Computed values

| crystal | system | method | remark | ΔBE(Co 2p3/2) vs. the substrate peak [eV] | Co 2p3/2 core-level shift excluding final-state screening, relative to the same line of the substrate [eV] | screening component of the substrate-referenced cobalt 2p3/2 binding-energy shift [eV] |
|---|---|---|---|---|---|---|
| adsorbate-free Co(0001) | surface Co atom (bonded to 9 Co, and to C of the adsorbate; 0.1 Å above the adsorbate-free surface's top heavy atom; one of 3 alike) beside reacted SiMe3(NHSiMe3) (split into C5H16NSi2 (on Co) and CH3 (on Co)), at a coverage of 0.68/nm² | r2SCAN ΔSCF on r2SCAN+rVV10 geometries | its lab check passed, but had no case like this; other products may be lower; about the mean of a spin-split line | -0.09 | -0.12 | 0.03 |